formula; symmetry; system; method; remark; result
OH-terminated amorphous SiO2 (4.1 OH nm⁻²); -; "reaction [C6H4N3]* + RuO4 → [C6H4N3]O2RuO2* at a full inhibitor layer of benzotriazole (bound by benzotriazole + OH* → C6H4N3* + H2O; 2.1 per nm²), 10 Pa gas pressure, 1.45 nm² cell"; transition-state theory on r2SCAN+rVV10; "not checked against measurements; one patch of a glass that a learned potential made; the product can fall back, so it assumes a further step that takes 1 s; the slab has a lower form; with estimated vibrations"; "log10 of the net rate per site in s⁻¹ at 150 °C, ignoring competing reactions -1.8; log10 of the net rate per site in s⁻¹ at 250 °C, ignoring competing reactions -3.7; log10 of the net rate per site in s⁻¹ at 350 °C, ignoring competing reactions -5.0"
Rh(CH3CH(CH2)CH3)Cl2 adsorbed on Al/Rh-terminated RhAl(110); -; -; RPBE//rev-vdW-DF2; the same calculation in rev-vdW-DF2 missed its lab check; ΔE_form (ref. Rh(s), CH4(g), HCl(g), H2(g)) 2.73 eV
a free-standing (111) film of 2 cation layers cut from cubic P-43m HfO2; -; bare; HSE06 on r2SCAN+rVV10 geometries; "not checked against measurements; the film left that phase as it relaxed, and what it became depends on the search; the k-mesh can miss a band edge"; "energy from the valence band maximum to the vacuum level (average of both surfaces) 7.86 eV; electron affinity χ (two-surface average) 1.69 eV; calculated band gap (counting any surface states) 6.16 eV"
gas-phase dissociation Ru(EtCp)Me(CO)2⁺ → Ru(EtCp)(CO)2 + CH3⁺; -; -; ωB97M-V//ωB97X-D3(BJ); not checked against measurements; dissociation energy at 0 K 4.52 eV
gas-phase dissociative electron attachment e⁻ + BMe2Br → BMe2⁻ + Br; -; -; PBE0-D3(BJ)//ωB97X-D3(BJ); not checked against measurements; thermodynamic threshold (T = 0 K) 4.62 eV
beta-Ga2O3; C2/m; He migration by the interstitial mechanism, path: the lowest for long-range travel along one line, charge 0; r²SCAN; not checked against measurements; "activation energy for migration under hydrostatic strain, volume change -1.5% 0.648 eV; activation energy for migration under hydrostatic strain, volume change +1.5% 0.574 eV; hopping barrier for (001) biaxial strain of -2% 0.698 eV; hopping barrier for (001) biaxial strain of +2% 0.530 eV; E_m under [100] uniaxial stress at -1% strain 0.627 eV; E_m under [100] uniaxial stress at +1% strain 0.590 eV"
the aqueous conversion of [Ce(H2PO4)(H2O)8]³⁺ (tricapped trigonal prismatic, singlet, ligand bound by 1 phosphoryl O, protonated at phosphoryl O ×2) to [Ce(H2PO4)(H2O)7]³⁺ (square antiprismatic, singlet, ligand bound by 1 phosphoryl O, protonated at phosphoryl O ×2); -; "balanced by liquid water; ligand, in any protonation state: phosphate"; PBE0-D3(BJ)/SMD//B3LYP-D4 with no outer waters; not checked against measurements; standard free energy change ΔG° at 25 °C -9.1 kJ/mol
cubic V; Im-3m; coherent twin boundary with (112) as the twin plane, with an in-plane translation away from the ideal structure; LDA on r2SCAN geometries; not checked against measurements; planar fault energy 263 mJ/m²
diamond cubic Si; Fd-3m; Al on Si's site next to Au on Si's site, charge +1, spin 1/2, about Cs symmetry, nucleus: Si with 4 Si at 2.35 to 2.36 Å, 3.77 Å from the atom with the most spin; DD-PBE0 on HSE06 geometries; the isotropic part lacks core polarization; "isotropic hyperfine constant a(²⁹Si) -8.09 MHz; anisotropic HF interaction constant b for ²⁹Si (defined by A∥ = a + 2b) -3.03 MHz"
monoclinic ZrO2; -; Si dopant on a Zr site, lowest formation energy configuration for each q; DD-r2SCAN; not checked against measurements; "relaxation volume ΔV_rel of the 0 charge state 3.6 Å³; formation energy sensitivity to equibiaxial tensile strain in the (001) plane for the defect with charge 0, ∂E_form/∂ε 151 meV/%; slope of defect formation energy vs. axial tensile strain, uniaxial stress in the [100] direction, q = 0 10 meV/%"
oxygen interstitial (O_i) in amorphous In-Zn oxide with In:Zn = 2:1; -; at a site where it rests at charge 0 as a peroxide ion, with O bonded to Zn at 2.03 Å, In at 2.18 Å, Zn at 2.44 Å, and O bonded to Zn at 2.09 Å, In at 2.28 Å, In at 2.56 Å; HSE; "a learned potential made the glass; not checked against measurements, and a related check on crystals missed; a single hole may be bound too weakly; one site in one model"; "charge-state transition level (0/−) under the CBM -0.10 eV; charge-state transition level (−/2−) under the CBM 0.77 eV; charge-state transition level (0/−) referenced to the VBM 2.07 eV; charge-state transition level (−/2−) referenced to the VBM 1.20 eV"
amorphous indium gallium zinc oxide with an atomic ratio of In:Ga:Zn = 1:3:6; -; "Zn atom (bonded to 4 O; 2.47 Å from the defect) at an O vacancy holding two H (charge +2; as one H on metal and a hydroxyl; the missing O was bonded to 1 Ga and 3 Zn; nearest metals Ga at 1.8 Å, Zn at 2.1 Å, Zn at 2.3 Å, Zn at 2.8 Å and Zn at 3.3 Å)"; r²SCAN; "such values missed their lab check; a learned potential made the glass; the structure isn't a minimum in HSE06"; "C_Q (e²qQ/h) of ⁶⁷Zn -28.4 MHz; electric field gradient asymmetry parameter 0.89"
cubic La2O3; Ia-3; Ge dopant on a La site, at the 8a Wyckoff position with 6 O nearest neighbours, average distance 2.45 Å; r²SCAN; -; "closest germanium–oxygen distance, charge state +1 1.80 Å; germanium displacement from the lattice site in the +1 charge state 0.63 Å; closest germanium–oxygen distance, charge state -1 1.98 Å; germanium displacement from the lattice site in the -1 charge state 0.51 Å"
elementary step *WBr → *W + *Br on the Si-terminated tetragonal WSi2(112) surface; -; -; RPBE//rev-vdW-DF2; this method puts whole depositions too far uphill; energy of reaction with all species adsorbed separately 1.03 eV
tetragonal PdTl2; I4/mcm; DFT-r2SCAN optimised crystal structure; r2SCAN + SOC + Boltzmann transport with a constant mean free path; not checked against measurements; "three-axis-averaged transverse orbital Δρ/ρ(0) at Bℓ = 100 T nm (ℓ the mean free path) 2.6 %; three-axis-averaged transverse orbital Δρ/ρ(0) at Bℓ = 1000 T nm (ℓ the mean free path) 84 %; orbital contribution to the longitudinal magnetoresistance at Bλ = 100 T nm, averaged over x, y and z 1.2 %; orbital contribution to the longitudinal magnetoresistance at Bλ = 1000 T nm, averaged over x, y and z 24 %"
gaseous Sr(OH); -; name: hydroxostrontium; CCSD(T)//ωB97X-D3(BJ); not checked against measurements; "ionisation energy (vertical) 5.17 eV; IP_ad 5.11 eV; vertical first electron affinity 0.83 eV; adiabatic electron affinity (EA_a) 0.86 eV; vertical photodetachment energy of the anion 0.88 eV"
decomposition of surface-bound RuO2 to surface-bound RuO and O on Ru(0001) with 3.9 coadsorbed CO per nm²; -; supercell area of 1.02 nm²; optB88-vdW//rev-vdW-DF2; "the same calculation in rev-vdW-DF2 missed its lab check on clean surfaces' barriers; the clean surface was searched harder than the layer"; ΔE_TS relative to the clean surface (gas-phase reference for both) 0.50 eV
H_i in a-In2O3; -; average of all samples; HISS; "a learned potential made the glass; not checked against measurements; some of its traps are shallow in r2SCAN, and may ionise in a larger cell"; energy separation E_C − E_T for the +1/-1 transition between the lowest-energy sites of the two charge states -0.70 eV
Al2O3; -; recoil event initiated on the aluminum sublattice, corundum-type, single 27.1 eV recoil event in a cell of 190 atoms at 0 K, primary knock-on atom bonded to 6 O, launched ~3° off [0001] and 46° off the vector to a bonded neighbour, aimed to miss the Al atom 2.6 Å ahead by 0.1 Å; HSE06 on r2SCAN geometries; not checked against measurements; E_stored (relaxed defect configuration) 2.22 eV
F-doped rutile TiO2 with 4 F replacing O and 1 Ti vacancy per 16 formula units; -; lowest-energy configuration found, relaxed to zero stress, space group P1, parent rutile axes with a ≤ b; PBEsol on r2SCAN+rVV10 geometries; not checked against measurements; "average Born effective charge of Ti along the a axis 5.88 e; average Z*_bb(Ti) 5.95 e; avg. Ti Born effective charge (BEC, cc component) 7.11 e; average Born effective charge of O along the a axis -2.91 e; average Z*_bb(O) -2.94 e; avg. O Born effective charge (BEC, cc component) -3.56 e"
near-interfacial V_O in an amorphous Al2O3/In3GaZn2O8 bilayer, both layers amorphous; -; 2.8 Å deep in the a-In3GaZn2O8 layer measured from interface 2, bonded to 1 Ga, 1 In and 1 Zn; r²SCAN; "one site in one model; one charge is only metastable; the glass itself may hold the carrier; includes a wider rearrangement of the stack; not converged with the cell's size; a lower structure may be missing; the same calculation in HSE06 missed its lab check"; Fermi level above the amorphous In3GaZn2O8 VBM at which charge states +2 and 0 have equal formation energy 1.75 eV
low-density amorphous InGaZnO4 (5.24 g/cm³); -; "O atom (bonded to 1 In and 3 Zn; 3.32 Å from the defect) at interstitial H (charge -1; as H on metal; nearest metals Zn at 1.8 Å, In at 1.9 Å, In at 2.8 Å, Ga at 2.8 Å and In at 3.1 Å)"; LAK on r2SCAN geometries; "such values missed their lab check; a learned potential made the glass; usually not the lowest form at this charge"; oxygen-17 quadrupolar coupling C_Q 2.51 MHz
CH2CHC adsorbed on Mo/N-terminated β-Mo2N(001); -; -; optB88-vdW//rev-vdW-DF2; "the same calculation in rev-vdW-DF2 missed its lab check; the program warned about an electronic state"; formation energy (reference species: CH4(g), H2(g)) 2.17 eV
the reaction CH3CHCH* → CH3CCH* + H* on Si-terminated Mo3Si(110); -; -; harmonic transition-state theory on r2SCAN+rVV10//rev-vdW-DF2; the same calculation in rev-vdW-DF2 missed its lab check on barriers; "base-10 logarithm of the forward reaction rate constant in s⁻¹ at 200 °C 6.0; base-10 logarithm of the forward reaction rate constant in s⁻¹ at 300 °C 7.2; base-10 logarithm of the forward reaction rate constant in s⁻¹ at 400 °C 8.1; lg(k_rev/s⁻¹) at 300 °C, site-normalised, unit coverages 9.1"
zinc-blende GeSi; F-43m; B dopant on a Ge site, μ_i = μ_i(pure element) for every species; HSE; not checked against measurements; "formation energy ΔE_f with the Fermi level at the center of the bandgap 0.51 eV; favored charge state for the Fermi level at the gap center -1 e; defect formation energy at the valence band maximum (q = -1) 1.05 eV"
HF adsorbed on Co/Si-terminated CoSi(100); -; -; optB88-vdW//rev-vdW-DF2; the same calculation in rev-vdW-DF2 missed its lab check on binding energies; "harmonic Gibbs free energy of adsorption at 10 Pa and 200 °C 0.68 eV; harmonic Gibbs free energy of adsorption at 10 Pa and 300 °C 0.88 eV; harmonic Gibbs free energy of adsorption at 10 Pa and 400 °C 1.06 eV"
amorphous In-Zn oxide (In:Zn = 1:3); -; "Zn atom (neighbours O at 2.00, 2.05, 2.05 and 2.06 Å; nearest metal Zn at 2.59 Å; 2.32 Å from the defect) at an O vacancy (charge +1; the missing O was bonded to 2 In and 2 Zn; nearest metals Zn at 1.8 Å, Zn at 2.3 Å, In at 2.4 Å, In at 2.6 Å and Zn at 2.8 Å)"; r²SCAN; "not checked against measurements; a learned potential made the glass; it may ionize in a larger cell; the isotropic part lacks core polarization; this form is never the stable one in HSE06"; "a_iso(⁶⁷Zn) 85.0 MHz; smallest-magnitude principal component of the zinc-67 hyperfine interaction 78.0 MHz; intermediate-magnitude principal value of the ⁶⁷Zn hyperfine tensor 83.0 MHz; principal ⁶⁷Zn hyperfine coupling constant of largest magnitude 94.0 MHz"
F on O's site in amorphous In-Zn oxide (In:Zn = 1:2); -; at an O site originally bonded to Zn at 1.88 Å, Zn at 1.92 Å, Zn at 1.94 Å, Zn at 2.12 Å, Fermi level at the conduction band minimum, against ½F2 and ½O2; r²SCAN; "a learned potential made the glass; not checked against measurements; one site in one model"; charged-state formation energy (q = +1) -1.53 eV
removal of OH from gaseous HfF(OH)3 to leave HfF(OH)2; -; -; ωB97M-V//ωB97X-D3(BJ); not checked against measurements; bond dissociation energy D_0 5.72 eV
reaction of GeH4 with CH3OH to form GeH3OCH3 and H2 in the gas phase; -; -; transition-state theory with Eckart tunneling on CCSD(T)//ωB97X-D3(BJ); "the same calculation in ωB97M-V missed its lab check on rates; its basis overbinds saddles with such heavy atoms, so the barrier is probably too low"; "log10 of the high-pressure-limit rate constant (cm³ molecule⁻¹ s⁻¹) at 100 °C -38.0; log10 of the high-pressure-limit rate constant (cm³ molecule⁻¹ s⁻¹) at 200 °C -32.7; log10 of the high-pressure-limit rate constant (cm³ molecule⁻¹ s⁻¹) at 300 °C -29.1; log10 of the high-pressure-limit rate constant (cm³ molecule⁻¹ s⁻¹) at 400 °C -26.6"
Ga-substituted Si3Ge (P-4m2, 6.25% of Ge atoms replaced, dopant density 7.5×10²⁰ cm⁻³); -; ordered alloy supercell, periodic charge-neutral doping, pristine r2SCAN lattice constants; r²SCAN; the same calculation in HSE06 missed its lab check; rigid-band optical mass change on switching on spin-orbit coupling (undoped host at the same hole concentration) 5 %
SiOC(CH3)(CHC(CH3)(O)) adsorbed on Ni/Si-terminated NiSi(010) (axes b < a < c); -; -; rev-vdW-DF2; some starts fell apart, so it may be short-lived; "net atoms-in-molecules (AIM) charge of the adsorbate -1.13 e; adsorption-induced work function change at a coverage of one adsorbate per 1.16 nm² -0.39 eV; harmonic ν_max of the adsorbate 3057 1/cm"